Within GFN1-xTB (tight binding), Co4NiSi10 [Immm] (+1.6% biaxial strain in the (001) plane) is found to have an energy difference ΔE with respect to the unstrained lattice of 4.127 meV atom⁻¹ and an average in-plane stress (tensile positive) of 2.632 GPa.